First-principles data

rhombohedral AlSiS [#166] | HSE06 | computed direct band gap 2.191 eV
tetragonal GaP [#136] | PET-OMAD-S (machine-learned potential) | E_form -0.32 eV atom⁻¹ [observed: GaP (sphalerite, F-43m): formation enthalpy = -24.8 kcal/mol (298 K, from cell with red phosphorus, emf)]
orthorhombic Ba4AsCl5 [#71] | optB86b-vdW (remark: doubtful: it includes the strain energy of another functional's geometry) | E_form -2.38 eV atom⁻¹
tetragonal GaAs [#136], ε_biax = +3.6% in the (001) plane, all other strains zero | PET-OMat-S (machine-learned potential) | wavenumber of the lowest-lying optical phonon at the Brillouin zone centre (negative if imaginary) 39.14 cm^-1
tetragonal LaAgAl6 [#123] | AM05 (remark: doubtful: it includes the strain energy of another functional's geometry) | E_form -0.19 eV atom⁻¹
rhombohedral GaIn4As3P2 [#160] | PET-MAD-S 1.6 (machine-learned potential) | E_form -0.36 eV atom⁻¹
GaAl3P3N [Amm2] | MACE-MPA-0 (machine-learned potential) | Debye temperature from elastic constants 468.5 K
orthorhombic AgInGa2 [#25], same cell size and shape as AgInSn2 | WC (remark: doubtful) | density of electronic states g(E) within roughly 0.2 eV on either side of the Fermi level 0.523 states/eV per atom | Fermi-surface average of vF 7.140 10⁵ m/s
YZrCu2In2 [P-6m2] | optB88-vdW | density of electronic states g(E) within roughly 0.2 eV on either side of the Fermi level 0.837 states/eV per atom
orthorhombic LaNi2SbC [#63] | PBEsol (remark: without LO-TO splitting) | top zone-centre optical mode 878 cm^-1
tetragonal Ga5AsSb4 [#119] | PET-OMAD-S (machine-learned potential) | arithmetic mean of the Voigt and Reuss shear moduli 27.95 GPa | Young's modulus (Voigt–Reuss–Hill average) 70.90 GPa | elastic stiffness c11 94.10 GPa | elastic stiffness c12 21.11 GPa | elastic stiffness c13 38.41 GPa | elastic stiffness c33 75.13 GPa
orthorhombic HOF [#19], at a pressure of 1 GPa | LDA | computed Eg 3.33 eV